Simulation summary

monoclinic HfO2 (P21/c), interstitial Ta, net spin 0 μB at charge +3 and 1 μB at charge +2 by HISS + one-dimensional multiphonon theory with HSE06 coupling (remark: the spin is unsure; a lower electronic state was found; other routes probably dominate; such values missed their lab check badly, and real capture can be far faster) => direct multiphonon capture cross-section at 300 K (electron capture at charge +3) 7.3e-19 cm²